{"formula": "MgCu2SnS4", "sg": "P-42m", "xc": "evGW@r²SCAN", "calculated VBM–CBM gap [eV]": 0.95, "experimental value": "MgCu2SnS4 (I-42m): band gap 1.6 eV"}
{"formula": "trigonal Mn2FePtNi2", "sg": "P3m1", "xc": "SOGGA", "total magnetic moment per atom [μB/atom]": 1.78}
{"formula": "tetragonal ordered Ga0.2Al0.8N", "sg": "I4/m", "case": "-3% axial strain in the [100] direction", "xc": "mTASK", "electron effective mass m* [mₑ]": 0.48}
{"formula": "orthorhombic MgSc2O4", "sg": "Cmce", "xc": "r²SCAN", "volume per atom [Å³/atom]": 11.4}
{"formula": "Cu2InMnSe4", "sg": "I-42m", "xc": "DFT-LDA", "total magnetic moment per atom [μB/atom]": 0.50}
{"formula": "CaCoPd2Ga4", "sg": "R-3m", "case": "on the lattice of CaCoNi2Ga4", "xc": "GGA-PBEsol", "DOS within ~0.2 eV of E_F [states/eV per atom]": 0.487}
{"formula": "trigonal Ti4W5", "sg": "P-3m1", "case": "ε_biax = -1% in the (10-10) plane", "xc": "r²SCAN", "DOS within ~0.2 eV of E_F [states/eV per atom]": 1.149, "strain energy [meV per atom]": 3.281, "average in-plane stress (tensile positive) [GPa]": -3.221}
{"formula": "monoclinic Mg2CdCl6", "sg": "C2/m", "xc": "HSE06+D3", "⟨d⟩ from the Cl site to its 3 NNs [Å]": 2.551}
{"formula": "rhombohedral LiYbSe2", "sg": "R-3m", "xc": "GGA-PBEsol", "calculated density [g/cm3]": 6.531, "nearest-neighbor distance averaged over all atoms [Å]": 2.777, "a-axis lattice constant [Å]": 3.947, "lattice parameter c [Å]": 19.11, "⟨d⟩ from the Se site to its 6 NNs [Å]": 2.780}
{"formula": "monoclinic CuAg2VS3Se", "sg": "Cm", "xc": "GGA-PBEsol", "compression modulus [GPa]": 34}
{"formula": "cubic Mn4Co8SnPb3", "sg": "Pm-3m", "xc": "SCAN+rVV10", "total magnetic moment per atom [μB/atom]": 1.37}
{"formula": "Lu4AuCu2Ga", "sg": "R-3m", "case": "on the lattice of Sc4AuCu2Ga", "xc": "r²SCAN+SOC", "DOS within ~0.2 eV of E_F [states/eV per atom]": 0.526}
{"formula": "HMnOI", "sg": "Pmc21", "xc": "GGA-PBEsol", "volume per atom [Å³/atom]": 15.9}
{"formula": "tetragonal elemental sulfur", "sg": "I4/mmm", "xc": "rVV10", "DOS within ~0.2 eV of E_F [states/eV per atom]": 0.352, "avg. Fermi velocity v_F [10⁵ m/s]": 8.195}
{"formula": "monoclinic Au2Al2GeO6", "sg": "C2/m", "xc": "GGA-PBEsol", "calculated density [g/cm3]": 7.785, "nearest-neighbor distance averaged over all atoms [Å]": 1.929, "a-axis lattice constant [Å]": 4.980, "lattice constant b [Å]": 8.661, "lattice parameter c [Å]": 6.297, "conventional unit-cell parameter β [deg]": 104.4}
{"formula": "monoclinic PbBiTe3", "sg": "P21/m", "xc": "TASK", "calculated VBM–CBM gap [eV]": 0.00}